1. rhodium (Rh) (space group Fm-3m), cleavage along a (111) plane doped with Nb at Rh sites, Nb areal density 4.0 nm⁻², i.e. 1 per 4 in-plane primitive cells, uncharged cell, interlayer spacing 2.19 Å at the cut: DFT-r2SCAN (remark: r2SCAN probably overstates the clean faces' magnetism) decohesion stress at 0.25 Å opening without atomic relaxation 29.4 GPa, decohesion stress at 0.45 Å opening without atomic relaxation 35.1 GPa, decohesion stress at 0.49 Å opening without atomic relaxation 35.2 GPa, decohesion stress at 0.65 Å opening without atomic relaxation 33.7 GPa, decohesion stress at 0.9 Å opening without atomic relaxation 28.4 GPa, decohesion stress at 1.4 Å opening without atomic relaxation 16.5 GPa
2. BP (space group F-43m), cleavage on the (100) plane, cut between atomic planes 1.13 Å apart, with P outermost on one side and B on the other: DFT-r2SCAN decohesion stress at 1.4 Å opening without atomic relaxation 22.6 GPa, decohesion stress at 1.9 Å opening without atomic relaxation 7.58 GPa, decohesion stress at 2.6 Å opening without atomic relaxation 2.33 GPa, decohesion stress at 3.6 Å opening without atomic relaxation 0.54 GPa
3. Ti2N (space group P42/mnm), cleavage on the (100) plane, anti-rutile-type structure, cut between atomic planes 0.46 Å apart, with Ti outermost on both sides: DFT-r2SCAN (remark: r2SCAN probably overstates the clean faces' magnetism) decohesion stress at 0.15 Å opening without atomic relaxation 19.2 GPa, decohesion stress at 0.3 Å opening without atomic relaxation 30.8 GPa, decohesion stress at 0.45 Å opening without atomic relaxation 36.2 GPa, decohesion stress at 0.6 Å opening without atomic relaxation 37.4 GPa, decohesion stress at 0.8 Å opening without atomic relaxation 35.3 GPa, decohesion stress at 1.05 Å opening without atomic relaxation 28.3 GPa
4. iridium (Ir) (space group Fm-3m), cleavage along a (111) plane doped with Pb at Ir sites, Pb areal density 3.91 nm⁻², i.e. 1 per 4 in-plane primitive cells, uncharged cell, interlayer spacing 2.22 Å at the cut: DFT-r2SCAN decohesion stress at 0.25 Å opening without atomic relaxation 28.4 GPa, decohesion stress at 0.45 Å opening without atomic relaxation 32.3 GPa, decohesion stress at 0.65 Å opening without atomic relaxation 29.4 GPa, decohesion stress at 0.9 Å opening without atomic relaxation 23.1 GPa, decohesion stress at 1.4 Å opening without atomic relaxation 11.9 GPa, decohesion stress at 2.2 Å opening without atomic relaxation 3.53 GPa